DFT results

With r2SCAN, we obtain for an O atom (bonded to 2 In and 2 Zn; 3.91 Å from the defect) at interstitial H (charge +1; as a hydroxyl; nearest metals In at 2.4 Å, In at 2.7 Å, Zn at 2.8 Å, Ga at 2.8 Å and In at 2.9 Å) in InGaZnO4 in the amorphous phase (remark: not checked against measurements; a learned potential made the glass; without the cell's charged background, about 0.2 eV higher per unit of positive charge; with the core hole its sign may differ) an initial-state O 1s core-level binding energy shift relative to the O average in the defect-free film of 0.05 eV and an O 1s binding energy shift without final-state effects, relative to the same atom in the absence of the defect of 0.16 eV.